Simulation summary

With DFT-PBE, we obtain for the (001) surface of rutile-type magnesium hydride (film thickness 6.0 Å) a surface energy of 0.63 J m⁻².
With PET-OMat-S (machine-learned potential), we obtain for the (100) surface of PtZnAl4 [I422] (9.2 Å film) a surface energy of 0.92 J m⁻².